First-principles data

C4Hf3Zr (space group P4/mmm, No. 123), on the lattice of Hf3TiC4; PET-MAD-S 1.6 (machine-learned potential) (remark: without LO-TO splitting); highest-frequency Γ mode without LO–TO splitting 645 1/cm
Cd4SSeTe2 (space group Pm), at 1 GPa; MACE-MPA-0 (machine-learned potential) (remark: without LO-TO splitting); highest-frequency Γ mode without LO–TO splitting 240 1/cm